Simulation summary

Task: estimate the PET-OMat-S (machine-learned potential) result for BaMoP2O8 (P-3m1).
Answer: lowest optical-branch frequency at the BZ center (negative for an imaginary mode) -47.63 cm^-1

Q: What does SevenNet-l3i5 (machine-learned potential) give for cubic perovskite lead metastannate (Pm-3m) (P = 3 GPa)?
A: The lowest optical-branch frequency at the BZ center (negative for an imaginary mode) is -106.4 cm^-1.

Q: What does DFT-PBE give for MgH4O2Cl2 (C2/m)?
A: The lowest optical-branch frequency at the BZ center (negative for an imaginary mode) is 56.27 cm^-1, the average ε∞ is 2.458 and the mean long-wavelength refractive index is 1.568.

Q: What does DFT-PBE give for tetragonal SiS2 (I-42d)?
A: The lowest optical-branch frequency at the BZ center (negative for an imaginary mode) is 111.5 cm^-1, the average ε∞ is 5.072, the mean long-wavelength refractive index is 2.252 and the optical birefringence (extraordinary minus ordinary) is 0.035.